First-principles data

Bi2Sb4Se3Te6 [Cm] was studied in PET-MAD-S 1.6+D3(BJ) (machine-learned potential), where its volume equals 31.5 Å³/atom.
Within MACE-MPA-0 (machine-learned potential), ScGe [P21/m] is found to have a volume of 19.2 Å³/atom.
Within DFT-r2SCAN, MnFeTi3O8 [Cm] (remark: not the ground state) is found to have a volume of 11.1 Å³/atom.
Within DFT-PBEsol, V4AgGaC2 [P-6m2] is found to have a volume of 11.9 Å³/atom.